First-principles data

When the reaction Ru(EtCp)(NC4H4) → C11H12NRu* + H* (by C-H scission; Ru(EtCp)(NC4H4) = (ethylcyclopentadienyl)(pyrrolyl)ruthenium) at a full inhibitor layer of acetic acid (bound by AcOH → C2H3O2* + ½ H2; 7.6 per nm²), less one molecule per cell, on bare Ru(0001) (1.57 nm² cell, gas at 10 Pa) is calculated with transition-state theory on optB88-vdW//r²SCAN+rVV10 (remark: not checked against measurements; assumes that the H is carried off; the top may be a constrained point on the way into the layer; with estimated vibrations), the log10 of the net rate per site in s⁻¹, ignoring competing reactions (150 °C) is -13.8, the log10 of the net rate per site in s⁻¹, ignoring competing reactions (250 °C) is -11.4 and the log10 of the net rate per site in s⁻¹, ignoring competing reactions (350 °C) is -9.8.